Calculated properties

| Formula | Space group | Theory | Remark | Highest optical phonon frequency at Γ [cm-1] |
|---|---|---|---|---|
| Ca1 Si2 Sr1 Zn2 | P3̄m1 | DFT (PBEsol) | without LO-TO splitting | 311 |